{"compound": "CeAg2RbCl8", "space_group": "P-1", "method": "r2SCAN+rVV10", "hole mass (at 4° from a) [m_e]": 1.5, "hole mass (at 16° from [111]) [m_e]": 19}
{"compound": "Mo2OsB2", "space_group": "Pnnm", "method": "r²SCAN", "permittivity at 633 nm (ε1)": -2.6, "permittivity at 633 nm (ε2)": 30}
{"compound": "BaPd2BiAs", "space_group": "P21/m", "method": "r²SCAN", "mean Bader basin volume (Ba) [Å³]": 25.9, "mean Bader basin volume (Pd) [Å³]": 21.6, "mean Bader basin volume (Bi) [Å³]": 28.8, "mean Bader basin volume (As) [Å³]": 21.9}
{"compound": "BiAg2Cs4Sb", "space_group": "Amm2", "method": "r2SCAN+rVV10", "distance to the next valence band [eV]": 0.15}